When zircon-type HfSiO4 (+1% biaxial strain in the (110) plane) is calculated with SevenNet-l3i5 (machine-learned potential), the energy relative to the unstrained structure is 2.132 meV per atom and the average of the two in-plane principal stresses (tension taken as positive) is 3.103 GPa.

When CsIrTe2 (R-3m) (+2.25% uniaxial strain along [0001], other dimensions held) is calculated with r2SCAN+D3(BJ)-ATM, the energy relative to the unstrained structure is 2.929 meV per atom and the uniaxial stress σ (positive in tension) is 1.340 GPa.

When LiNbO3-type MgTiO3 (R3c) (+2% biaxial strain in the (10-10) plane) is calculated with MACE-MPA-0 (machine-learned potential), the energy relative to the unstrained structure is 7.019 meV per atom and the average of the two in-plane principal stresses (tension taken as positive) is 5.166 GPa.

We ran MACE-MPA-0 (machine-learned potential) on Mg3Nb2O8 (C2/m) (-1.5% uniaxial strain along [001]) and found that its energy relative to the unstrained structure is 1.266 meV per atom and its uniaxial stress σ (positive in tension) is -2.175 GPa.

When Sr4GeTeI2 (P2/m) (-1.5% uniaxial strain along [100]) is calculated with PBEsol+D3(BJ), the energy relative to the unstrained structure is 1.106 meV per atom and the uniaxial stress σ (positive in tension) is -0.600 GPa.

When Pb2Sn2S3Se (R-3m) (-1.5% uniaxial strain along [0001]) is calculated with DFT (PBEsol), the energy relative to the unstrained structure is 0.910 meV per atom and the uniaxial stress σ (positive in tension) is -0.763 GPa.

We ran r2SCAN+SOC on SnHgS2 (P3m1) (+1.5% uniaxial strain along [11-20], other dimensions held) (remark: doubtful: it relaxed to a cell whose proportions differ from the given one's by over 8%) and found that its energy relative to the unstrained structure is 1.565 meV per atom and its uniaxial stress σ (positive in tension) is 1.168 GPa.

We ran PET-OMat-S (machine-learned potential) on TiAuIn2 (P4/mmm) (-1.2% uniaxial strain along [001]) and found that its energy relative to the unstrained structure is 0.855 meV per atom and its uniaxial stress σ (positive in tension) is -1.027 GPa.

When GaAl3Sb3As (Pmm2) (-0.75% biaxial strain in the (100) plane) is calculated with revTPSS, the energy relative to the unstrained structure is 1.151 meV per atom and the average of the two in-plane principal stresses (tension taken as positive) is -0.886 GPa.

We ran rigid-ion Morse (force field) on rutile SnO2 (P42/mnm) (-3.6% biaxial strain in the (100) plane, other dimensions held) and found that its energy relative to the unstrained structure is 51.91 meV per atom and its average of the two in-plane principal stresses (tension taken as positive) is -20.75 GPa.

We ran DFT-LDA on zinc-blende MgSe (F-43m) (+3% biaxial strain in the (001) plane) and found that its energy relative to the unstrained structure is 5.250 meV per atom and its average of the two in-plane principal stresses (tension taken as positive) is 1.068 GPa.

We ran DFT (PBEsol) on Li2AgAsS4 (I-42m) (+4.5% biaxial strain in the (100) plane, other dimensions held) and found that its energy relative to the unstrained structure is 19.79 meV per atom and its average of the two in-plane principal stresses (tension taken as positive) is 3.154 GPa.